ωB97X-D3(BJ) gives the reactant complex (RC) for the ligand-exchange reaction Ta(C2H5)(CH3)3Cl + Zn(C2H5)2 → Ta(C2H5)2(CH3)3 + Zn(C2H5)Cl in the gas phase (multiplicity: singlet) a S − S(separated reactants) at 298 K and 1 bar of -198.5 J/(mol K) and a net charge of the first reactant fragment from Hirshfeld population analysis of 0.10 e.